rutile titanium dioxide, palladium substituting for titanium (Pd_Ti), charge +1, spin 1/2, about C1 symmetry, nucleus: Ti with 6 O at 1.89 to 2.04 Å, 4.57 Å from the atom with the most spin
functional: HSE06
remark: hardly checked against measurements for such a metal; a lower, rearranged state exists
⁴⁷Ti isotropic hyperfine coupling constant: -0.37 MHz
axial component of the ⁴⁷Ti hyperfine tensor, (A∥ − a_iso)/2: -0.14 MHz